First-principles data

TiHf3C3N in R3m, +2% biaxial strain in the (0001) plane, other dimensions held by DFT (PBE) → mean distance to the nearest neighbour 2.277 Å, shortest distance from Ti to its first shell of neighbours 2.249 Å, longest distance from Ti to its first shell of neighbours 2.296 Å
AuAgSn2 in P-3m1 by PET-OMat-S (machine-learned potential) (remark: without LO-TO splitting) → highest zone-center phonon frequency 170 cm-1
SrCaHfPbO6 in F-43m by r2SCAN meta-GGA (remark: doubtful) → hole mass (harmonic mean over directions) 1.266 m_e
In4PAs3 in Pmm2 by GFN1-xTB (tight binding) → volume 27.7 Å³/atom